First-principles data

LAK on r2SCAN geometries run on low-density a-InGaZnO₄ model with ρ = 4.75 g·cm⁻³, Ga atom (neighbours O at 1.83, 1.92, 1.92 and 2.06 Å; H at 1.71 Å; nearest metal Zn at 2.89 Å; 1.71 Å from the defect) at interstitial H (charge -1; as H on metal; nearest metals Ga at 1.7 Å, In at 2.0 Å, In at 2.4 Å, In at 3.2 Å and Ga at 3.4 Å) (remark: such values missed their lab check; a learned potential made the glass; usually not the lowest form at this charge) finished: gallium-71 quadrupolar coupling C_Q = 15.7 MHz, asymmetry ηQ of the quadrupole coupling tensor = 0.81